Calculated properties

compound  space group  method  remark  density of states within about 0.2 eV of the Fermi level [states/eV per atom]
Ag5CuSn2  Pm  DFT (LDA)  doubtful: the k-mesh, or the interpolation on it, may be too coarse  0.259